Q: What does r²SCAN+rVV10 give for a neutral Se vacancy in HgInAsSe [R3m]?
A: The net moment change per monovacancy (ΔM_vac) is 0.00 μ_B.

Q: What does DFT (r2SCAN) give for orthorhombic LaRbSiO₄(101) [#62]?
A: The surface energy per unit area is 0.66 J m-2.

Task: estimate the DFT (r2SCAN) result for the (001) surface of Mo13C10 [Immm].
Answer: workfunction 4.06 eV

Q: What does DFT (r2SCAN) give for rhombohedral AlNdSrGeO₆ [#146] (remark: 4f moments left out)?
A: The magnetic moment is 0.00 Bohr magnetons per atom.

Task: estimate the r²SCANh result for cubic In₇Bi₈LaBa₁₆O₄₈ [#225].
Answer: heat of formation -2.18 eV per atom

Task: estimate the DFT (r2SCAN) result for rhombohedral In₁₃Bi₂Se₂₁ [#148].
Answer: calculated E_gap 0.00 eV

Task: estimate the HSE06 with spin-orbit coupling where it matters, at 300 K result for monoclinic Ga₂Ge₂O₇ [#15] (carriers: electrons).
Answer: m*_DOS,e (HSE06) 0.33 mₑ

Task: estimate the DFT (r2SCAN) result for Ni3InSnS2 [P2/m].
Answer: heat of formation -0.43 eV per atom

Task: estimate the hybrid DFT (HSE06) result for SbI3Br2Cl6 [P-1].
Answer: calculated E_gap 1.81 eV

Task: estimate the DFT (r2SCAN) result for orthorhombic ZnHg₆TiMg₈ [#25].
Answer: calculated E_gap 0.00 eV

Q: What does r²SCAN+U give for monoclinic MnZnAs₂O₇ [#14]?
A: The calculated Eg (direct) is 2.09 eV and the calculated band gap in the presence of spin-orbit coupling is 2.02 eV.

Q: What does r²SCAN+rVV10 give for rhombohedral ScSbSi₂Se₆ [#146]?
A: The volume is 25.5 Å³/atom.